wurtzite GaN containing 8.33 at.% scandium relative to total cations, film orientation (0001), -1% biaxial strain, single quasi-random Ga44Sc4N48 supercell, mono-domain | LDA (remark: not checked against measurements) | elastic constant C11: 354 GPa | elastic constant C12: 154 GPa | elastic constant C13: 117 GPa | elastic constant C33: 380 GPa | elastic constant C44: 86 GPa
polar orthorhombic (Pca21) ZrO2 with Ta on 12.5% of the cation sites and compensating vacancies on 3.12% of the cation sites, stress-free, one quasi-random Zr27Ta4O64 cell, single domain, axis 1 the long one and 3 along the polarization as counted from fluorite | PBEsol (remark: not checked against measurements) | elastic constant C11: 340 GPa | elastic constant C22: 351 GPa | elastic constant C33: 338 GPa | elastic constant C23: 115 GPa | elastic constant C13: 104 GPa | elastic constant C12: 133 GPa
wurtzite GaN containing 16.7 at.% lutetium relative to total cations, film orientation (0001), 0% biaxial strain, single quasi-random Ga40Lu8N48 supercell, mono-domain | r2SCAN (remark: not checked against measurements) | elastic constant C11: 300 GPa | elastic constant C12: 132 GPa | elastic constant C13: 112 GPa | elastic constant C33: 294 GPa | elastic constant C44: 81 GPa
wurtzite GaN with Sr on 12.5% of the cation sites and Zr on 12.5% of the cation sites, stress-free, one quasi-random Ga36Sr6Zr6N48 cell, single domain | PBEsol (remark: not checked against measurements) | elastic constant C11: 235 GPa | elastic constant C12: 115 GPa | elastic constant C13: 101 GPa | elastic constant C33: 239 GPa | elastic constant C44: 61 GPa
wurtzite Al0.67Sc0.33N with Zn on 4.17% of the cation sites and Hf on 4.17% of the cation sites, stress-free, one quasi-random Al28Sc16Hf2Zn2N48 cell, single domain | HSE06 (remark: not checked against measurements) | elastic constant C11: 301 GPa | elastic constant C12: 149 GPa | elastic constant C13: 135 GPa | elastic constant C33: 190 GPa | elastic constant C44: 100 GPa
ZrO2:Er (Pca2₁, 6.25% cation-site substitution, 1.56% of O sites vacant for charge balance), (111)-oriented film, ε = 0% (biaxial), one Zr30Er2O63 special quasirandom structure, monodomain, x1 along the long cell axis, x3 along P referenced to fluorite | r2SCAN+rVV10 (remark: not checked against measurements) | elastic constant C11: 360 GPa | elastic constant C22: 376 GPa | elastic constant C33: 371 GPa | elastic constant C23: 126 GPa | elastic constant C13: 113 GPa | elastic constant C12: 146 GPa
wurtzite AlN containing 8.33 at.% scandium relative to total cations, unstressed single-domain crystal, disorder represented by a single Al44Sc4N48 quasirandom cell | r2SCAN | elastic constant C11: 377 GPa | elastic constant C12: 141 GPa | elastic constant C13: 115 GPa | elastic constant C33: 331 GPa | elastic constant C44: 116 GPa
wurtzite AlN with Gd on 41.7% of the cation sites, stress-free, one quasi-random Al28Gd20N48 cell, single domain | PBEsol (remark: not checked against measurements) | elastic constant C11: 210 GPa | elastic constant C12: 115 GPa | elastic constant C13: 116 GPa | elastic constant C33: 195 GPa | elastic constant C44: 58 GPa
polar orthorhombic (Pca21) Hf0.5Zr0.5O2 with Ga on 6.25% of the cation sites and compensating vacancies on 1.56% of the O sites, (111) film at 0% biaxial strain, one quasi-random Hf15Zr15Ga2O63 cell, single domain, axis 1 the long one and 3 along the polarization as counted from fluorite | LDA (remark: not checked against measurements) | elastic constant C11: 364 GPa | elastic constant C22: 399 GPa | elastic constant C33: 398 GPa | elastic constant C23: 140 GPa | elastic constant C13: 122 GPa | elastic constant C12: 153 GPa
noncentrosymmetric orthorhombic Pca2₁ polymorph of HfO2, ε_biax = -1%, (101) film, monodomain, axes: 1 long, 3 along P (P = 0 in fluorite) | LDA (remark: not checked against measurements) | elastic constant C11: 454 GPa | elastic constant C22: 417 GPa | elastic constant C33: 405 GPa | elastic constant C23: 145 GPa | elastic constant C13: 146 GPa | elastic constant C12: 190 GPa
wurtzite AlN containing 29.2 at.% scandium relative to total cations, unstressed single-domain crystal, disorder represented by a single Al34Sc14N48 quasirandom cell | PBEsol | elastic constant C11: 305 GPa | elastic constant C12: 146 GPa | elastic constant C13: 130 GPa | elastic constant C33: 210 GPa | elastic constant C44: 97 GPa
wurtzite-type GaN with beryllium substituted on 8.33% and titanium on 8.33% of the cation sites, unstressed single-domain crystal, disorder represented by a single Ga40Be4Ti4N48 quasirandom cell | HSE06 (remark: not checked against measurements) | elastic constant C11: 350 GPa | elastic constant C12: 133 GPa | elastic constant C13: 104 GPa | elastic constant C33: 367 GPa | elastic constant C44: 95 GPa
wurtzite ZnO with Na on 25% of the cation sites and Ga on 25% of the cation sites, stress-free, one quasi-random Zn24Na12Ga12O48 cell, single domain | r2SCAN+rVV10 (remark: not checked against measurements; the gap is narrow, which makes responses unsure) | elastic constant C11: 153 GPa | elastic constant C12: 90 GPa | elastic constant C13: 85 GPa | elastic constant C33: 153 GPa | elastic constant C44: 33 GPa
Hf0.5Zr0.5O2:Mg (Pca2₁, 3.12% cation-site substitution, 1.56% of O sites vacant for charge balance), (111)-oriented film, ε = 0% (biaxial), one Zr16Hf15MgO63 special quasirandom structure, monodomain, x1 along the long cell axis, x3 along P referenced to fluorite | LDA (remark: not checked against measurements) | elastic constant C11: 392 GPa | elastic constant C22: 394 GPa | elastic constant C33: 387 GPa | elastic constant C23: 135 GPa | elastic constant C13: 128 GPa | elastic constant C12: 159 GPa
polar orthorhombic (Pca21) HfO2 with Ce on 9.38% of the cation sites, stress-free, one quasi-random Hf29Ce3O64 cell, single domain, axis 1 the long one and 3 along the polarization as counted from fluorite | PBEsol (remark: not checked against measurements) | elastic constant C11: 368 GPa | elastic constant C22: 386 GPa | elastic constant C33: 379 GPa | elastic constant C23: 136 GPa | elastic constant C13: 121 GPa | elastic constant C12: 150 GPa
wurtzite AlN containing 8.33 at.% scandium relative to total cations, film orientation (0001), -2% biaxial strain, single quasi-random Al44Sc4N48 supercell, mono-domain | LDA (remark: not checked against measurements) | elastic constant C11: 398 GPa | elastic constant C12: 173 GPa | elastic constant C13: 128 GPa | elastic constant C33: 375 GPa | elastic constant C44: 99 GPa